Computed values

Compound & Symmetry & System & Method & Lattice constant a [Å] & Lattice constant b [Å] & Lattice constant c [Å] & Density [g/cm³] & Mean distance to the nearest neighbour [Å] & Shortest distance from Te to its first shell of neighbours [Å] \\
\hline
Al2CdSeTe3 & P1 & -1.5% axial strain in the [010] direction & DFT-r2SCAN & 6.147 & 6.085 & 7.198 & 4.782 & 2.548 & 2.628 \\